Computed values

Crystal, Symmetry, Method, Result
intermetallic ScMn₂Pd₉, "P4/mmm, no. 123", r2SCAN, bulk modulus 161 GPa
CsPa₂Br₈ (cesium protactinium bromide), "P-1, no. 2", r²SCAN+rVV10, hole mass (at 2° from [1−10]) 11 m_e
Nb3Mn, Immm, r2SCAN, absorption of a small sphere in water (400 to 700 nm) 12 μm²/μm³; absorption of a small sphere in water (700 to 1350 nm) 3.0 μm²/μm³
molybdenum dioxide (MoO₂), "Fm-3m, no. 225", GW (G0W0@r²SCAN), calculated least direct gap 3.30 eV; calculated band gap with spin-orbit coupling 1.99 eV; distance between the two spins' valence tops 1.65 eV; distance between the two spins' conduction bottoms 0.91 eV; quasiparticle weight at valence top 0.76; quasiparticle weight at conduction bottom 0.76